Crystal	System	Theory	Remark	Internuclear distance of the oxygen-silicon bond [Å]	O–Si bond length to the adsorbate [Å]
SiO2 (amorphous, 4.1 surface OH per nm²)	surface O atom (bonded to Si, and to Si of the adsorbate; 0.4 Å below the adsorbate-free surface's top heavy atom) beside the adsorbed product of the step O-H* + SiH2(NHtBu)2 → O-SiH2(NHtBu)* + tBuNH2, coverage 0.69 × 10¹⁴ cm⁻²	r2SCAN+rVV10	one small patch, and a learned potential made the glass; the surface is metastable, as it has a lower form; the product may have lower forms	1.61	1.64